When NH4SbF6 in C2/c is calculated with r²SCAN+rVV10, the cell volume per atom is 10 Å³/atom.